Calculated properties

amorphous In-Ga-Zn oxide (In:Ga:Zn = 5:1:3), O atom (bonded to 3 In and 1 Zn at 1.97 to 2.20 Å), defect-free, quenched sample 1
functional: HSE06 on r2SCAN geometries
remark: such values missed their lab check; a learned potential made the glass
electric quadrupole coupling constant C_Q of the O-17 nucleus: 1.23 MHz

Ruddlesden-Popper Sr3Hf2O7, (001) film at +2% biaxial strain, space group Cmc21
functional: r2SCAN+rVV10
remark: not checked against measurements
average Sr bond length: 2.657 Å
minimum bond length around Sr: 2.409 Å
effective number of nearest neighbors around Sr: 7.1
largest deviation of Sr from its ideal lattice site: 0.18 Å
average Hf bond length: 2.090 Å
minimum bond length around Hf: 2.056 Å

gas-phase dissociation SnF(dmamp)⁻ (rearranged) → SnF⁻ + dmamp, dmamp: 1-dimethylamino-2-methyl-2-propoxo
functional: ωB97M-V//ωB97X-D3(BJ)
remark: not checked against measurements
E_diss at 0 K: 3.44 eV

cleavage of the Si–Ge bond by aqueous HF₂⁻ in the SiH₂(GeH₃)-GeH₃ cluster model of SiGe, 3 additional explicit water molecules, 1 M etchant, associative mechanism
functional: ωB97M-V/SMD//B3LYP-D4
remark: this method missed its lab check; no saddle was found, so a constrained structure stands in for it
G(TS2) − G(separated reactants) for the Si–Ge bond-breaking step at 25 °C: 75.4 kJ/mol

amorphous In-Ga-Zn oxide (In:Ga:Zn = 2:1:2), Zn atom (bonded to 4 O; 3.60 Å from the defect) at interstitial H (charge -1; as H on metal; nearest metals Zn at 1.5 Å, Zn at 1.9 Å, Zn at 2.3 Å, In at 2.7 Å and Zn at 3.3 Å)
functional: HSE06 on r2SCAN geometries
remark: such values missed their lab check; a learned potential made the glass; usually not the lowest form at this charge; includes a lasting rearrangement of the glass
⁶⁷Zn quadrupole coupling C_Q (eQV_zz/h): -23.4 MHz

AlH(N(CH₃)₃)* on Al-terminated Al₃Ta(110)
functional: rev-vdW-DF2
net QTAIM charge on the adsorbate: -0.09 e
adsorption-induced work function shift Δφ for a surface area of 1.4 nm² per adsorbate: -1.05 eV
highest-frequency harmonic mode of the adsorbate: 3043 cm^-1

bare Ru(0001), C atom (in C4H4S; bonded to H and C, and to 3 Ru of the surface) of reacted thiophene (rearranged), coverage 0.99 per nm²
functional: RPBE ΔSCF on r2SCAN+rVV10 geometries
remark: not checked against measurements; other products may be lower
core-level C 1s binding-energy shift (relative to C bonded to H, C and S in gaseous thiophene, after adding the adsorbate-free surface's work function): -1.58 eV

unsupported 5-cation-layer Hf₀.₅Zr₀.₅O₂ (101) slab cleaved from the tetragonal P42/nmc phase, orientation given in the axes of a 3.6 × 3.6 × 5.2 Å cell, Hf planes alternating with Zr planes, 3 HCl per surface, in-plane cell area 45 Å²
functional: r2SCAN+rVV10
remark: not checked against measurements; it may have no barrier to the lower form; sensitive to the arrangement of H; only metastable
percentage change from bulk in the separation of cation layers 1 and 2 (labelled from the surface whose vacuum level is higher): 3.3 %
percentage change from bulk in the separation of cation layers 2 and 3 (labelled from the surface whose vacuum level is higher): 1.3 %
percentage change from bulk in the separation of cation layers 3 and 4 (labelled from the surface whose vacuum level is higher): 1.6 %
percentage change from bulk in the separation of cation layers 4 and 5 (labelled from the surface whose vacuum level is higher): 2.8 %

monoclinic (P21/c) HfO2 with Sc on 12.5% of the cation sites and Ta on 12.5% of the cation sites, stress-free, one quasi-random Hf24Sc4Ta4O64 cell
functional: HSE06 on r2SCAN+rVV10 geometries
remark: not checked against measurements
E − E_Pca2_1: -69.0 meV per formula unit

regular Si–Si bond near the Si(001)/Si₄O₅N₂ interface, 0.1 Å into the amorphous Si4O5N2 from interface 2, total charge 0, reaction: Si-Si + H2 → Si-H + H-Si
functional: RPBE
remark: one path at one site in one model; not checked against measurements
reaction energy (negative = exothermic): 1.08 eV

C (Fd-3m), Cl on C's site, charge +2, spin 1/2, about C3v symmetry, nucleus: C with 4 C at 1.51 to 1.55 Å, 4.29 Å from the atom with the most spin, mean of 3 alike
functional: HSE06
¹³C hyperfine A-tensor eigenvalue closest to zero: 7.49 MHz
principal ¹³C hyperfine coupling constant of intermediate magnitude: 7.55 MHz
largest-magnitude principal value of the ¹³C hyperfine tensor: 8.96 MHz
core polarisation term of the ¹³C isotropic HFCC: 0.23 MHz

diamond cubic silicon, Hfᵢ, charge +1, spin 3/2, about Td symmetry, nucleus: Si with 4 Si at 2.35 to 2.36 Å, 6.1 Å from the atom with the most spin, mean of 24 alike
functional: PBEsol on HSE06 geometries
Voronoi spin population of the atom: 0.014 electrons

the gas-phase reaction SiI3N(C(CH3)(NCH(CH3)2))(CH(CH3)2) → CH3CH(CH3)NC(CH3)NC(CH3)CH3 + SiHI3
functional: CCSD(T)//PBE0-D3(BJ)
remark: the same calculation in ωB97M-V missed its lab check on main-group barriers
activation enthalpy at 298 K (one step): 212.3 kJ/mol

bare W(110) surface, reaction [C3H9O3Si]* + HfCp(NMe2)3 → NMe2* + [C3H9O3Si]Hf(C5H5)(NMe2)2* (HfCp(NMe2)3 = (cyclopentadienyl)tris(dimethylamido)hafnium) at a full inhibitor layer of trimethoxy(phenyl)silane (bound by SiPh(OMe)3 → SiC9H13O3* + ½ H2; 1.3 per nm²), surface cell area 1.48 nm²
functional: rev-vdW-DF2//r2SCAN+rVV10
remark: not checked against measurements; a product has no bond to the surface, and might desorb; other bonds change too
reaction energy to the adsorbed products, relative to the separated reactants: -1.17 eV

gaseous RuCl2(OH), name: dichloro(hydroxo)ruthenium
functional: ωB97M-V//ωB97X-D3(BJ)
remark: a ground state's spin is unsure
multiplicity of the electronic ground state: 4

Si–C bond cleavage in the low-k organosilicate cluster model Si(OH)₃–CH₃ by OH⁻ with N(CH₃)₄⁺ in aqueous solution, extra explicit H2O: 3, etchant: 1 mol/L, preassociated, mechanism: associative
functional: ωB97M-V/SMD//B3LYP-D4
remark: this method missed its lab check; B3LYP-D4 and ωB97M-V disagree, so the saddle may be misplaced
in vacuo electronic energy contribution to the free energy of activation at 25 °C: 139.9 kJ/mol
solvation contribution to the Gibbs free energy of activation (implicit solvent, 25 °C): -13.7 kJ/mol
vibrational zero-point term in the activation Gibbs energy at T = 25 °C: -3.1 kJ/mol
ΔH_therm contribution to ΔG‡(25 °C): -1.6 kJ/mol
-TΔS term in the Gibbs free energy barrier at 25 °C: 3.7 kJ/mol

Br2 adsorbed on β-Si3N4(0001) with 6.0 NH2 and 6.0 NH per nm², coverage 0.67 per nm², intact
functional: ωB97M-V//r2SCAN+rVV10
remark: not checked against measurements
binding energy to the surface (negative if bound): -0.52 eV

Ti on the Al site at the coincidence interface between Al₃Sc(111) and O-terminated α-quartz SiO₂(0001), area per solute 0.87 nm², supercell with 3:4 surface cells, rotation angle 30°, in-plane strains in SiO₂ of 1.7% and 1.7%
functional: r2SCAN
remark: this method missed its lab check; an idealized interface, with no sites tried inside the SiO2; the partner has distorted; a lower structure may exist; the conductor would break within itself first; the fracture surfaces are metastable; the bare oxygen-rich face may have a lower form
change in ideal work of separation per segregant atom, Rice-Wang thermodynamic model, segregant on the Al₃Sc fracture surface (negative if embrittling): 0.44 eV
solute effect on work of separation, ΔW_sep per unit area, solute on the Al₃Sc cleavage surface: 0.08 J/m^2

ferroelectric orthorhombic hafnium oxide, Al_Hf, 0 charge state, S = 1/2, symmetry close to C1
functional: PBEsol on HSE06 geometries
remark: a lower, rearranged state exists; the electron may be partly the host's own
net unpaired spin on all aluminum atoms combined: -0.01 electrons
net unpaired spin on all hafnium atoms combined: -0.02 electrons
net unpaired spin on all oxygen atoms combined: 1.02 electrons

gaseous RuF2Cl2, name: dichlorodifluororuthenium
functional: ωB97M-V//ωB97X-D3(BJ)
remark: a ground state's spin is unsure
Ru 4d weight in the hole orbital created by vertical ionization: 59 %
Cl 3p weight in the hole orbital created by vertical ionization: 37 %
rms radius of the hole orbital for vertical ionization: 1.6 Å

C–Sr pair (neutral atoms, isolated), lowest state found, referenced to the free atoms
functional: scalar-relativistic CCSD(T)
remark: not checked against measurements
potential energy of interaction with the atoms 0.125 Å apart: 10663.9 eV
potential energy of interaction with the atoms 0.15 Å apart: 7689.2 eV
potential energy of interaction with the atoms 0.2 Å apart: 4459.0 eV
potential energy of interaction with the atoms 0.25 Å apart: 2889.6 eV
potential energy of interaction with the atoms 0.3 Å apart: 1963.2 eV
potential energy of interaction with the atoms 0.35 Å apart: 1352.2 eV

Ru–Bi pair (neutral atoms, isolated), most stable electronic state found within the spin-unrestricted approach
functional: scalar-relativistic r2SCAN
number of excess majority-spin electrons at a distance of 0.9 Å: 3
number of excess majority-spin electrons at a distance of 1 Å: 3
number of excess majority-spin electrons at a distance of 1.1 Å: 3
number of excess majority-spin electrons at a distance of 1.2 Å: 3
number of excess majority-spin electrons at a distance of 1.3 Å: 3
number of excess majority-spin electrons at a distance of 1.4 Å: 1

first intermediate of the wet-etch step in which aqueous HCl breaks the Si-N bond of the silicon nitride cluster SiF₃-N(SiH₃)₂, 3 further explicit waters, etchant at 1 mol/L, its parts already together, associative path; at this point: adduct
functional: ωB97M-V/SMD//B3LYP-D4
Wiberg bond index of the Si–N bond to the leaving group: 0.75
charge of the central Si in Knizia's intrinsic atomic orbital scheme: 1.98 e
q_IAO(leaving N): -1.33 e
WBI of the newly formed Si–O bond: 0.52

N vacancy near the interface of a Si₃N₄ layer on the polar faces of GaN, 3.4 Å into the amorphous Si3N4 from interface 1, the Ga face, (0001), of GaN against Si3N4, total charge +1, reaction: the N vacancy + H2 → 2 H on its cations
functional: r2SCAN
remark: one path at one site in one model; only H's modes are counted; not checked against measurements
vibrational zero-point term in the forward activation barrier for ¹H: 0.006 eV
ΔZPE of the forward barrier for D: 0.004 eV
ΔE_ZPE,rev (H): -0.056 eV
ZPVE correction to the reverse reaction barrier with D: -0.040 eV
ΔE_ZPE (reaction, H): 0.062 eV
ZPE correction to the reaction energy (D): 0.044 eV